amorphous Si₃N₄ with 4.3 NH₂ and 4.3 NH per 100 Å² of surface, reaction [C5H7O2]* + Ru(dmbd)(CO)3 → [C5H7O2]Ru(dmbd)(CO)2* + CO (Ru(dmbd)(CO)3 = tricarbonyl(2,3-dimethylbutadiene)ruthenium) at a full inhibitor layer of acetylacetone (enol) (bound by Hacac + NH2* → C5H7O2* + NH3; 3.4 per nm²), lateral cell area 1.16 nm², under 10 Pa of gas / transition-state theory on r2SCAN+rVV10 (remark: not checked against measurements; an unconfirmed saddle; its edge-sharing tetrahedra may be unusually reactive; one patch of a glass that a learned potential made; the slab has a lower form; with estimated vibrations) / log₁₀ of the net reaction rate per surface site (s⁻¹) at 150 °C, side reactions ignored -13.0 / log₁₀ of the net reaction rate per surface site (s⁻¹) at 250 °C, side reactions ignored -10.6 / log₁₀ of the net reaction rate per surface site (s⁻¹) at 350 °C, side reactions ignored -9.0